1. CsRbHgGeSe4 in I-4: PBEsol effective mass of electrons 0.29 m0
2. Ag2Bi2SeTe3 in C2/m: HSE06 effective mass of electrons 0.11 m0
3. BaAlGaB₂O₇ in R3: MGGAC effective mass of electrons 0.57 m0
4. barium yttrium tantalate in C2/m: vdW-DF-cx effective mass of electrons 0.61 m0
5. AgAuZnSiSe4 in I-4: r2SCAN effective mass of electrons 0.08 m0
6. BaSrCdF6 in Imm2: LDA effective mass of electrons 0.57 m0
7. Ag2SiS3 in Cc: PBEsol effective mass of electrons 0.19 m0
8. cadmium beryllium telluride (Cd₂Be₅Te₇) in R3m: PBEsol effective mass of electrons 0.38 m0